1. amorphous In-Ga-Zn-O (In:Ga:Zn = 1:3:2), Ga atom (neighbours O at 1.84, 1.85 and 1.87 Å; nearest metal Ga at 2.59 Å; 1.94 Å from the defect) with the most spin in its sphere at an O vacancy holding one H (charge 0; as H on metal; the missing O was bonded to 2 Ga and 1 Zn; nearest metals Ga at 1.6 Å, Ga at 1.9 Å, Zn at 2.2 Å, Ga at 3.2 Å and Ga at 3.3 Å): HSE06 on r2SCAN geometries (remark: a learned potential made the glass; this form is never the stable one in HSE06) local s spin magnetization inside the PAW sphere 0.115 electrons, p-orbital spin population in the atom's PAW sphere 0.119 electrons, d contribution to the atomic spin moment inside the PAW sphere 0.011 electrons
2. amorphous In-Ga-Zn-O (In:Ga:Zn = 2:3:1), Zn atom (neighbours O at 1.95, 2.00, 2.01 and 2.03 Å; nearest metal Zn at 2.71 Å; 4.12 Å from the defect) at an O vacancy (charge +1; the missing O was bonded to 1 In and 2 Ga; nearest metals Ga at 1.8 Å, In at 2.1 Å, Ga at 2.6 Å, Ga at 3.4 Å and Ga at 3.7 Å): HSE06 on r2SCAN geometries (remark: a learned potential made the glass; this form is never the stable one in HSE06) local s spin magnetization inside the PAW sphere 0.002 electrons, p-orbital spin population in the atom's PAW sphere 0.001 electrons, d contribution to the atomic spin moment inside the PAW sphere 0.000 electrons
3. a-InGaZnO$_4$ (low density, 5.53 g/cc), In atom (neighbours O at 2.10, 2.11, 2.17 and 2.24 Å; nearest metal Ga at 2.99 Å; 1.77 Å from the defect) with the most spin in its sphere at an O vacancy (charge +1; the missing O was bonded to 3 In and 1 Ga; nearest metals In at 1.8 Å, Ga at 2.0 Å, In at 2.5 Å, In at 2.6 Å and Zn at 3.2 Å): LAK on r2SCAN geometries (remark: a learned potential made the glass; this form is never the stable one in HSE06) local s spin magnetization inside the PAW sphere 0.063 electrons, p-orbital spin population in the atom's PAW sphere 0.072 electrons, d contribution to the atomic spin moment inside the PAW sphere 0.011 electrons
4. a-InGaO (In:Ga = 1:1), O atom (neighbours Ga at 1.87 Å (which has 4 O), Ga at 1.97 Å (5 O), In at 2.11 Å (3 O); 3.3 Å from the defect) at an O vacancy holding one H (charge 0; as H on metal; the missing O was bonded to 3 Ga; nearest metals Ga at 1.8 Å, In at 2.0 Å, Ga at 2.7 Å, Ga at 3.3 Å and Ga at 3.4 Å): LAK on r2SCAN geometries (remark: a learned potential made the glass; this form is never the stable one in HSE06) local s spin magnetization inside the PAW sphere 0.003 electrons, p-orbital spin population in the atom's PAW sphere 0.058 electrons
5. amorphous In-Ga-Zn-O (In:Ga:Zn = 1:3:6), Zn atom (neighbours O at 1.90, 2.00 and 2.00 Å; nearest metal Zn at 2.84 Å; 1.88 Å from the defect) at an O vacancy (charge +1; the missing O was bonded to 1 Ga and 3 Zn; nearest metals Zn at 1.7 Å, Zn at 1.9 Å, Zn at 2.2 Å, Zn at 2.9 Å and Ga at 2.9 Å): LAK on r2SCAN geometries (remark: a learned potential made the glass; this form is never the stable one in HSE06) local s spin magnetization inside the PAW sphere 0.021 electrons, p-orbital spin population in the atom's PAW sphere 0.025 electrons, d contribution to the atomic spin moment inside the PAW sphere 0.012 electrons
6. amorphous In-Ga-Zn-O (In:Ga:Zn = 1:1:2), Zn atom (neighbours O at 1.87, 1.96, 1.99 and 2.01 Å; nearest metal Zn at 2.90 Å; 2.32 Å from the defect) at an O vacancy (charge +1; the missing O was bonded to 1 In, 1 Ga and 2 Zn; nearest metals In at 1.6 Å, Zn at 2.3 Å, Zn at 2.5 Å, Ga at 2.7 Å and Zn at 3.5 Å): DFT (r2SCAN) (remark: a learned potential made the glass; this form is never the stable one in HSE06) local s spin magnetization inside the PAW sphere -0.002 electrons, p-orbital spin population in the atom's PAW sphere -0.002 electrons, d contribution to the atomic spin moment inside the PAW sphere 0.007 electrons
7. Ga$_2$O$_3$ in the amorphous phase, O atom (neighbours Ga at 1.84 Å (which has 3 O), Ga at 1.94 Å (5 O), Ga at 1.99 Å (6 O); 2.9 Å from the defect) at an O vacancy (charge +1; the missing O was bonded to 3 Ga; nearest metals Ga at 1.6 Å, Ga at 1.9 Å, Ga at 2.3 Å, Ga at 3.0 Å and Ga at 3.7 Å): DFT (r2SCAN) (remark: a learned potential made the glass; this form is never the stable one in HSE06) local s spin magnetization inside the PAW sphere 0.005 electrons, p-orbital spin population in the atom's PAW sphere 0.051 electrons
8. amorphous In-Ga-Zn-O (In:Ga:Zn = 1:1:4), Zn atom (neighbours O at 1.98, 2.08, 2.09 and 2.16 Å; nearest metal Zn at 2.75 Å; 1.79 Å from the defect) at an O vacancy (charge +1; the missing O was bonded to 2 Ga and 1 Zn; nearest metals Ga at 1.6 Å, Zn at 1.8 Å, Ga at 2.0 Å, Ga at 3.3 Å and Ga at 3.4 Å): DFT (r2SCAN) (remark: a learned potential made the glass; it may ionize in a larger cell; this form is never the stable one in HSE06) local s spin magnetization inside the PAW sphere 0.019 electrons, p-orbital spin population in the atom's PAW sphere 0.017 electrons, d contribution to the atomic spin moment inside the PAW sphere 0.015 electrons
9. a-InGaO (In:Ga = 1:5), In atom (neighbours O at 2.13, 2.13, 2.14, 2.20, 2.23 and 2.27 Å; nearest metal Ga at 2.99 Å; 2.83 Å from the defect) at interstitial H (charge 0; as H on metal; nearest metals Ga at 2.2 Å, In at 2.8 Å, Ga at 2.8 Å, Ga at 3.0 Å and Ga at 3.1 Å): HSE06 on r2SCAN geometries (remark: a learned potential made the glass; the structure isn't a minimum in HSE06; this form is never the stable one in HSE06) local s spin magnetization inside the PAW sphere -0.002 electrons, p-orbital spin population in the atom's PAW sphere -0.002 electrons, d contribution to the atomic spin moment inside the PAW sphere 0.000 electrons
10. amorphous In-Zn oxide (In:Zn = 2:1), In atom (neighbours O at 2.08, 2.08, 2.16 and 2.29 Å; H at 1.81 Å; nearest metal In at 2.99 Å; 1.81 Å from the defect) at an O vacancy holding one H (charge 0; as H on metal; the missing O was bonded to 3 In; nearest metals In at 1.7 Å, Zn at 2.4 Å, In at 2.5 Å, Zn at 2.5 Å and Zn at 3.2 Å): LAK on r2SCAN geometries (remark: a learned potential made the glass; the structure isn't a minimum in HSE06; it may ionize in a larger cell; this form is never the stable one in HSE06) local s spin magnetization inside the PAW sphere -0.006 electrons, p-orbital spin population in the atom's PAW sphere 0.000 electrons, d contribution to the atomic spin moment inside the PAW sphere 0.011 electrons
11. amorphous In-Ga-Zn oxide (In:Ga:Zn = 5:1:6), Zn atom (neighbours O at 1.95, 1.96 and 1.97 Å; H at 1.75 and 1.85 Å; nearest metal Zn at 3.01 Å; 1.75 Å from the defect) at an O vacancy holding two H (charge +1; as two H on metals; the missing O was bonded to 4 Zn; nearest metals Zn at 1.8 Å, Zn at 1.9 Å, Zn at 1.9 Å, Zn at 2.1 Å and Ga at 3.5 Å): HSE06 on r2SCAN geometries (remark: a learned potential made the glass; the structure isn't a minimum in HSE06; this form is never the stable one in HSE06) local s spin magnetization inside the PAW sphere -0.011 electrons, p-orbital spin population in the atom's PAW sphere -0.004 electrons, d contribution to the atomic spin moment inside the PAW sphere 0.060 electrons
12. amorphous In-Ga-Zn-O (In:Ga:Zn = 1:4:1), Ga atom (neighbours O at 1.87, 1.88, 1.91 and 1.93 Å; nearest metal In at 2.76 Å; 2.37 Å from the defect) at an O vacancy (charge +1; the missing O was bonded to 1 In, 2 Ga and 1 Zn; nearest metals In at 2.1 Å, Ga at 2.4 Å, Zn at 2.6 Å, Ga at 2.8 Å and Zn at 3.2 Å): DFT (r2SCAN) (remark: a learned potential made the glass; this form is never the stable one in HSE06) local s spin magnetization inside the PAW sphere 0.018 electrons, p-orbital spin population in the atom's PAW sphere 0.022 electrons, d contribution to the atomic spin moment inside the PAW sphere 0.013 electrons